DFT results

compound  symmetry  case  functional  remark  result
cuprite copper(I) oxide  -  (Zn_Cu + Cl_O) complex, charge 0, atom: Cl with 5 Cu at 2.18 to 2.71 Å, part of the defect  DFT-r2SCAN  -  net Bader charge on Cl in the ground state -0.64 e
the gas-phase ion-pair formation e⁻ + V(NtBu)I3 → VI3⁻ + NtBu⁺ (rearranged) + e⁻  -  -  B2GP-PLYP-D3(BJ)//ωB97X-D3(BJ)  not checked against measurements; the double hybrid and the other functionals disagree  0 K thermochemical threshold energy 8.47 eV
cubic titanium mononitride (TiN)  Fm-3m, No. 225  (113) surface plane, stepped surface vicinal to Ti-ended (111), unreconstructed, PBEsol ground-state edge termination at mid-range μ, 3-fold coordinated N as least-coordinated atom, 1.3 more N atoms per period than bulk and terraces  RPBE on rescaled PBEsol geometries  not checked against measurements  γ_surf (chemical potentials midway between the pure elements' limits) 1.94 J m-2
4H-SiC(0001) slab with one OH adsorbed on every first-layer Si atom  -  band of the Si-O stretch of OH bonded to Si (mixed with the motion of the slab's own bonds; bend of OH bonded to Si; 7 modes per cell) at the reacting site after the step O-H* + MoO2Cl2 → O-MoO2Cl* + HCl, slab model with a cell area of 1.0 nm²  rev-vdW-DF2  an idealized termination; the product may have lower forms  ω_harm (intensity-weighted mean) 851 cm⁻¹
wurtzite ZnO  P63mc  N on O's site next to S on O's site, charge -1, C1 symmetry, local vibrational mode: the 4th highest of 4, mostly of atoms other than the defect's N, in a phonon gap  DFT-r2SCAN  its lab check passed, but had no case like this  ω_harm 283 cm⁻¹
the reaction N2H4* + F* → NH2NH* + HF* on Ir(111) precovered with 7.8 F per nm²  -  1.03 nm² cell  r2SCAN+rVV10//rev-vdW-DF2  the same calculation in rev-vdW-DF2 missed its lab check on clean surfaces' barriers; a lower minimum lies just before the saddle  transition-state energy relative to the separately adsorbed reactants 0.69 eV
GaP  F-43m  recoiling P atom, bonded to 4 Ga, 144-atom cell at 0 K, kicked along [0.75 0.4 1], 54° from pointing at a bonded neighbour, on a line that passes 1.3 Å from the P atom 3.6 Å ahead, one trajectory after a recoil of 14.3 eV  r2SCAN molecular dynamics  -  displacement of the primary knock-on atom from its lattice site at 434.44 fs 2.34 Å; displacement of the primary knock-on atom from its lattice site at 653.79 fs 1.22 Å
ZnSe (F-43m) with Cu on 6.25% of the Zn sites (1.4×10²¹ cm⁻³)  -  periodic array of neutral dopants, at the undoped r2SCAN lattice, no spin-orbit coupling  TASK on r2SCAN geometries  not checked against measurements; its carriers are neither clearly free nor bound  total spin moment per impurity 0.93 μ_B; spin magnetic moment at the Cu site 0.29 μ_B; spin moment on the atoms adjacent to Cu 0.26 μ_B
θ-aluminum oxide  -  H_i center, M_tot = 0 μ_B at q = +1, M_tot = 1 μ_B at q = 0  DFT-r2SCAN  one charge is never the lowest (negative U); from an extrapolated curve; such values missed their lab check  relaxation energy in charge state 0, from the equilibrium geometry of charge state +1 2.84 eV; SHR in charge state 0, from the geometry of charge state +1 37
beta-gallium(III) oxide  -  Ir_Ga center, oct. Ga site, uncharged, defect conc. 1E20/cm³  HSE06 (partly with r2SCAN force constants) + T-matrix and Boltzmann transport  the same calculation in r2SCAN missed its lab check; the longest shear waves are probably too slow  avg. phonon-defect relaxation rate 1/τ_def (f = 1 THz) 0.36 ns⁻¹
a-Ga-Zn-O (cation ratio Ga:Zn = 5:1)  -  O atom (bonded to 3 Ga; 2.84 Å from the defect) at two interstitial H from a split H2 (charge 0; as one H on metal and a hydroxyl; the metals nearest to either H are Ga at 1.6 Å, Ga at 2.4 Å, Ga at 2.5 Å, Zn at 2.8 Å and Ga at 3.0 Å)  DFT-r2SCAN  not checked against measurements; a learned potential made the glass; with the core hole its sign may differ  O 1s binding energy shift without final-state effects, relative to the O average in the defect-free film 0.00 eV; O 1s BE shift (initial state only, same atom, defective minus pristine) -0.21 eV
trigonal Ni2Al3  P-3m1, No. 164  interstitial P (P_i) diffusion, ground state P_Al with the Al atom pushed out, fast direction lying in (001), p(PH3) = p(H2) = 1 bar, infinite dilution, compound formation suppressed  PBEsol + harmonic transition-state theory on rescaled r2SCAN geometries and vibrations  not checked against measurements; one saddle of the network is mostly a move of host atoms, with an assumed prefactor  log₁₀ of the permeability Φ (atoms m⁻¹ s⁻¹) at 100 °C 5.1; log₁₀ of the permeability Φ (atoms m⁻¹ s⁻¹) at 400 °C 13.2
Ru(0001), with a full layer of H in fcc hollows  -  N atom (in a molecule with no bond to the surface; bonded to 2 C and Si) of intact adsorbed SiMe3(NMe2), coverage 0.99 per nm²  r2SCAN ΔSCF on r2SCAN+rVV10 geometries  its lab check passed, but had no case like this; the hole is probably overscreened in this small cell  BE(N 1s) relative to the Fermi edge with single-line experimental calibration 397.84 eV
hexagonal lanthana  P-3m1, No. 164  Cr_La center, M_tot = 5 μ_B at q = -2, M_tot = 4 μ_B at q = -3  HISS + one-dimensional multiphonon theory with HSE06 coupling  one charge is never the lowest (negative U); the spin is unsure; it has rearranged away from the named sites; such values missed their lab check badly, and real capture can be far faster  σn (direct multiphonon, 300 K, q = -2) 2.7e-18 cm²
the reaction TiI4* + SiCl3* → TiI3* + SiCl3I* on Si/Ti-terminated C54-TiSi2(131) (axes a < b < c)  -  -  rev-vdW-DF2  this method puts whole depositions too far uphill; an adsorbate has partly split  reaction energy with each species adsorbed separately 0.68 eV
Ta adsorbed on free-standing single-layer 2H-MoS2  -  -  r2SCAN+rVV10 + spin-orbit coupling  the same atoms are lower as another defect; such values missed their lab check  charge-state transition level (0/+) referenced to the VBM 0.83 eV; charge-state transition level (0/+) under the CBM 0.90 eV; ε(+1/0) vs. vacuum -5.29 eV
short-circuited TiC(111)/Pca2_1-HfO2(001)/TiC(111) heterostructure with each electrode terminated by its Ti plane  -  d = 8 cation planes, B1-phase TiC strained to be commensurate with the film, one domain, abrupt junctions, P referred to the cubic fluorite parent phase  TASK on r2SCAN+rVV10 geometries  the same calculation in HSE06 missed its lab check; the film became distorted at an interface  electron barrier Φe at the interface with negative bound polarization charge 1.41 eV; EC − EF at the interface that the polarisation points towards 0.75 eV; p-type SBH (polarization away from the interface) 4.39 eV; EF − EV at the interface that the polarisation points towards 5.05 eV
a regular Si-O bond near the interface of amorphous SiO2 on β-Ga2O3(-201)  -  1.7 Å into the amorphous SiO2 from interface 1, total charge 0, reaction: Si-O + HF → Si-F + H-O  DFT-HSE06  one path at one site in one model; the bonds that change differ from those named; an end point may not be fully relaxed; the reactants have a lower arrangement; not checked against measurements  reaction energy (negative = exothermic) -1.03 eV
amorphous indium gallium zinc oxide with an atomic ratio of In:Ga:Zn = 2:1:2  -  O atom (bonded to 1 In, 1 Ga and 1 Zn; 3.30 Å from the defect) at interstitial H (charge +1; as a hydroxyl; nearest metals In at 2.6 Å, Zn at 2.7 Å, In at 2.7 Å, Ga at 2.7 Å and In at 3.0 Å)  DFT-r2SCAN  such values missed their lab check; a learned potential made the glass  ¹⁷O quadrupole coupling constant (C_Q) 5.40 MHz; quadrupolar asymmetry parameter ηQ 0.80
wurtzite aluminum nitride  -  (V_N + Si_Al) complex, M_tot = 0 μ_B at q = -2, M_tot = 1 μ_B at q = -3  DFT-HSE06  one charge is never the lowest (negative U)  charge-state transition level (3−/2−) referenced to the VBM 5.13 eV; charge-state transition level (3−/2−) under the CBM 0.46 eV
Pca2₁ ZrO2 with Mg on 3.12% and Nb on 6.25% of the cation sites  -  zero pressure, single Zr29Nb2MgO64 SQS realization, uniform (no nucleation or domain walls) switching via Pbcm with through-plane O displacement past the cations  r2SCAN+rVV10  not checked against measurements  activation barrier for ferroelectric switching 123.7 meV per formula unit; energy difference between the reversed and initial states at fixed dopant positions -1.6 meV per formula unit; spontaneous polarisation along c, taken as half the switched charge 67.4 μC cm⁻²
Q³ α-cristobalite SiO2(101) surface (4.9 SiOH nm⁻²)  -  band of the O-H stretch of weakly hydrogen-bonded OH bonded to Ru and Si (one mode per cell) at the reacting site after the step O-H* + Ru(EtCp)(dmpd) → O-Ru(dmpd)* + EtCpH (dmpd = 2,4-dimethylpentadienyl), slab model with a cell area of 1.6 nm²  r2SCAN+rVV10  such values missed their lab check in r2SCAN+rVV10; the product may have lower forms; rough for a hydrogen-bonded group  Morse estimate of the anharmonic vibrational wave number 3424 cm⁻¹
amorphous InGaZnO4 with a surface OH density of 6.9 nm⁻²  -  band of the Hf-O stretch of O bonded to Hf and two Zn (mixed with the symmetric Zn-O stretch of O bonded to Hf and two Zn; one mode per cell) at the reacting site before the step O-H* + O-HfCl3* → (O)2HfCl2* + HCl (earlier: HfCl4 binds at O-H and loses Cl as HCl), slab model with a cell area of 1.2 nm²  r2SCAN+rVV10  one small patch, and a learned potential made the glass  average interatomic distance in the bonds that stretch 1.924 Å; longitudinal interatomic force constant (Cartesian IFC) of the bond 20.8 eV/Å²; relative weight of the specified vibration in the band 74 %
amorphous indium gallium zinc oxide with an atomic ratio of In:Ga:Zn = 1:3:2  -  O atom (bonded to 2 Ga and 1 Zn; 2.56 Å from the defect) at an O vacancy with one H 3.9 Å away (charge -1; as H on metal; the missing O was bonded to 1 Ga and 3 Zn; the metals nearest to the vacant site are Ga at 1.6 Å, Zn at 1.6 Å, Ga at 2.0 Å, Ga at 3.2 Å and Ga at 3.3 Å)  DFT-r2SCAN  not checked against measurements; a learned potential made the glass; it may ionize in a larger cell; metals trap two of the electrons, and in HSE06 such forms are almost never as stable as charge +1; without the cell's charged background, about 0.2 eV higher per unit of positive charge; with the core hole its sign may differ  O 1s binding energy shift without final-state effects, relative to the O average in the defect-free film -0.23 eV; O 1s BE shift (initial state only, same atom, defective minus pristine) -0.32 eV